DFT results

rev-vdW-DF2//r2SCAN+rVV10 run on ZnF2(110) with one added ZnF2 unit, reaction Zn(Me2amd)2* → Zn(Me2amd)2(g) (Me2amd = N,N'-dimethylacetamidinate) at the added Zn atom (originally bonded to 5 F), 1.65 nm² cell (remark: not checked against measurements) finished: desorption energy of the etch product = 2.72 eV